{"compound": "Cd₄Zn₂Te₅Se", "space_group": "Cm, monoclinic", "method": "r2SCAN meta-GGA", "volume [Å³ per atom]": 31.8}
{"compound": "CdZnPtRh", "space_group": "Pmmm, orthorhombic", "method": "HSE06 hybrid DFT", "elastic Debye temperature [K]": 291.4}
{"compound": "Sn₂Au₂La", "space_group": "I4/mmm, tetragonal", "system": "on the lattice of LaAu2Ge2", "method": "MACE-MPA-0 (machine-learned potential)", "lowest optical phonon at the zone centre (negative if imaginary) [cm⁻¹]": -58.40}
{"compound": "MgSr", "space_group": "Pm3̄m, cubic", "method": "DFT (PBEsol)", "density of states within about 0.2 eV of the Fermi level [states/eV per atom]": 0.876, "mean Fermi velocity [10⁵ m/s]": 4.657, "Drude plasma energy (mean over directions) [eV]": 4.219, "resistivity times mean free path, ρλ (mean over directions) [10⁻¹⁶ Ω m²]": 15.98}
{"compound": "Ni₃Fe₂Mn", "space_group": "P4/mmm, tetragonal", "method": "MEAM (force field)", "remark": "doubtful: the cell is unstable against strain in DFT", "elastic constant C11 [GPa]": 132.1, "elastic constant C12 [GPa]": 202.3, "elastic constant C13 [GPa]": 160.2, "elastic constant C33 [GPa]": 183.8, "elastic constant C44 [GPa]": 97.90}
{"compound": "Ni₅Ta", "space_group": "C2/m, monoclinic", "method": "r2SCAN meta-GGA", "density of states within about 0.2 eV of the Fermi level [states/eV per atom]": 0.782}
{"compound": "NiCuGe₃O₈", "space_group": "Cm, monoclinic", "method": "r2SCAN meta-GGA", "remark": "doubtful", "mean electron effective mass [electron masses]": 5.15}
{"compound": "LiZrSi", "space_group": "P6̄m2, hexagonal", "method": "HSE06 hybrid DFT", "elastic constant C13 [GPa]": 69.49, "elastic constant C33 [GPa]": 184.3, "elastic constant C44 [GPa]": 93.47, "Poisson's ratio (Hill average)": 0.194, "longitudinal speed of sound in a polycrystal [km/s]": 7.021, "transverse speed of sound in a polycrystal [km/s]": 4.327}